Simulation summary

reduced-density amorphous InGaZnO₄ (ρ = 5.53 g cm⁻³), O atom (bonded to 3 In; to 3 In and 1 Zn without the defect; 3.10 Å from the defect) at an O vacancy holding one H (charge -1; as H on metal; the missing O was bonded to 1 In and 2 Zn; nearest metals Zn at 1.2 Å, In at 1.9 Å, Zn at 2.1 Å, Ga at 3.1 Å and Zn at 3.7 Å)
functional: DFT-r2SCAN
remark: such values missed their lab check; a learned potential made the glass; metals trap two of the electrons, and in HSE06 such forms are almost never as stable as charge +1; includes a lasting rearrangement of the glass; the sign means little, as η is near 1
¹⁷O quadrupolar coupling constant C_Q: 4.36 MHz
asymmetry parameter of the nuclear quadrupole interaction: 0.92